Computed values

SevenNet-l3i5 (machine-learned potential) gives Li incorporated on the Zn sublattice (Li_{Zn}) in CsCl-type YZn (on 1 of 16 sublattice sites) a substitution energy of 0.80 eV.
HSE06 gives vanadium incorporated on the Mo sublattice in ordered TaW0.5Mo0.5 in No. 225 (on 1 of 8 sublattice sites) a substitution energy of 0.39 eV.